Calculated properties

Zr4Si7Ge in Cm, no. 8 by DFT-r2SCAN → Si–neighbour distance averaged over the 8 closest atoms 2.720 angstrom, Ge–neighbour distance averaged over the 8 closest atoms 2.736 angstrom
Fe6Sn3Si2Ge in Immm, no. 71 by DFT-PBEsol → Si–neighbour distance averaged over the 8 closest atoms 2.539 angstrom